DFT results

crystal	space group	theory	E_f [eV atom⁻¹]
CSi5	P3m1	DFT (LDA)	0.28